ordered Hf₀.₅Zr₀.₅O₂ [Cmmm], Ca at the Zr position (CaZr); HSE (remark: the host's gap may be too narrow); (+1/−2) charge transition level above the VBM 0.67 eV; (+1/−2) charge transition level below the CBM 4.69 eV
amorphous In-Ga-Zn-O (In:Ga:Zn = 3:2:1), In atom (bonded to 5 O and 1 H; to 6 O without the defect; 2.01 Å from the defect) at an O vacancy holding one H (charge -1; as H on metal; the missing O was bonded to 3 In; nearest metals In at 1.9 Å, In at 2.0 Å, In at 2.4 Å, In at 3.0 Å and Ga at 3.5 Å); HSE06 on r²SCAN geometries (remark: such values missed their lab check, which had only other elements; a learned potential made the glass; metals trap two of the electrons, and in HSE06 such forms are almost never as stable as charge +1); indium-115 quadrupolar coupling C_Q 264 MHz
amorphous InGaZnO₄ with a low mass density of 5.53 g cm⁻³, O atom (bonded to 1 In, 1 Ga and 1 Zn; 2.99 Å from the defect) at an O vacancy with one H 2.7 Å away (charge -1; as H on metal; the missing O was bonded to 1 Ga and 2 Zn; the metals nearest to the vacant site are Ga at 1.4 Å, Zn at 1.8 Å, Ga at 2.9 Å, Zn at 3.4 Å and Ga at 3.7 Å); HSE06 on r²SCAN geometries (remark: such values missed their lab check; a learned potential made the glass; metals trap two of the electrons, and in HSE06 such forms are almost never as stable as charge +1); C_Q(¹⁷O) 4.77 MHz
low-cristobalite SiO₂(101) with surface fluorine at an areal density of 4.9 nm⁻², surface F atom (bonded to Si, and to Hf of the adsorbate; level with the adsorbate-free surface's top heavy atom) beside intact adsorbed Hf(NEtMe)4, surface coverage 0.61 nm⁻²; HSE06 ΔSCF on r²SCAN+rVV10 geometries (remark: its lab check passed, but had no case like this); E_B(F 1s) (adsorbate-free surface E_vac = 0, calibrated to one experimental line) 691.68 eV
a shorted capacitor of wurtzite AlN (0001) between Al(111) electrodes, 8 cation planes thick, fcc Al strained to fit the film, abrupt single-domain model, polarized from bottom to top, with one N vacancy in the outermost layer at the bottom interface, one per 58 Å², neutral cell, planes counted from the interface that the polarization points away from; r²SCAN+rVV10 (remark: not checked against measurements; an electrode reconstructed); layer-projected DOS at the Fermi energy, cation layer 1 0.0048 per eV per cation; layer-projected DOS at the Fermi energy, cation layer 2 0.00043 per eV per cation; layer-projected DOS at the Fermi energy, cation layer 3 4.3e-05 per eV per cation; layer-projected DOS at the Fermi energy, cation layer 4 7.4e-06 per eV per cation; layer-projected DOS at the Fermi energy, cation layer 5 3.7e-05 per eV per cation; layer-projected DOS at the Fermi energy, cation layer 6 0.00028 per eV per cation
wurtzite GaN, Sc–H defect pair (Sc_Ga–Hᵢ), charge +1, atom: N with 1 H at 1.03 Å, 3 Ga at 2.05 to 2.06 Å and 1 Sc at 2.15 Å, 1.0 Å from the defect; r²SCAN; ground-state Bader charge of N -1.63 e; Δq_Bader(N) relative to the pristine bulk -0.02 e
cubic Sc₂O₃ [Ia-3], migration of the Ge interstitial, path: the lowest for long-range travel, charge +4; r²SCAN (remark: a rival form or path lies close; it may have changed its form; not checked against measurements); E_m at +2% biaxial (001) in-plane strain, most favourable orientation 1.156 eV
Pt(111)/wz-AlN(0001)/Pt(111) heterostructure under short-circuit conditions, 8 cation planes thick, fcc Pt strained to fit the film, single domain, with 1/3 O added for each outermost cation at its top interface; PBEsol with a finer k-mesh on r²SCAN+rVV10 geometries (remark: not checked against measurements; an electrode reconstructed; an interface reacted); energy difference between the two polarisation directions (upward minus downward) 0.49 J/m²
reaction HI* → H* + I* on Mo(110) precovered with 1.1 PhMe per nm², 1.75 nm² of surface per periodic cell; rev-vdW-DF2 (remark: this method missed its lab check on clean surfaces' barriers; any barrier to entering the layer is left out); energy of the activated complex relative to the reactant in the gas phase -0.81 eV
reaction of H₂O₂ with WO₂(OH)–OWO₂OH (model compound for WO₃) in water that cleaves the W–O linkage but not the reagent's O–O bond, 1 M etchant, 3 more waters treated explicitly, bond from the metal to the incoming group forms first; r²SCAN-D4/SMD//B3LYP-D4 (remark: this method missed its lab check; includes the metal's uptake of water; the metal may hold too few waters; forms with a further bridge, which can be much lower, were left out); ΔG_TS1 relative to the sum of the isolated reactants (W–O bond making, T = 25 °C) -25.1 kJ/mol; Gibbs free energy of the first intermediate (bond intact, new non-water ligand on the metal) relative to the separated reactants at 25 °C -45.4 kJ/mol; relative Gibbs energy of TS2 (hydrogen transfer, 25 °C, separated reactants as zero) -23.9 kJ/mol; G(INT2) − G(separated reactants) at 25 °C (bond intact, new non-aqua ligand on the metal) -46.6 kJ/mol; Gibbs free energy of TS3 (W-O bond cleavage and H transfer) relative to the separated reactants at 25 °C -34.7 kJ/mol
O vacancy near the interface between amorphous Al₂O₃ and bixbyite In₂O₃(001), Al₂O₃ on top, 1.1 Å from interface 2 in a-Al₂O₃, coordinated by 3 Al and 1 In; HSE (remark: one site in one model; shallow levels aren't counted; a nearby site is lower; a lower state of another sort isn't counted; a lower structure may be missing); energetically favoured charge state throughout the energy gap of In₂O₃ in the bixbyite structure 2 e
zinc-blende GaAs [F-43m], W at the Ga position (WGa), lowest-energy configuration for each charge state; r²SCAN; relaxation volume in charge state -1 with the Fermi level at the valence band maximum 2.9 Å^3; Ω_rel for q = -1 with E_F at the conduction-band minimum -14.8 Å^3; change in formation energy per unit tensile biaxial strain in the (001) plane for charge state -1 with the Fermi level at the valence band maximum -15 meV/%; first derivative of the defect formation energy with respect to tensile strain, [110] uniaxial stress, q = -1, Fermi level pinned at the top of the valence band -7 meV/%